| crystal | symmetry | system | functional | remark | highest optical phonon frequency at Γ [1/cm] |
|---|---|---|---|---|---|
| Sb2GaP3 | R3 | lattice fixed to that of In2GaP3 | r2SCAN | without LO-TO splitting | 396 |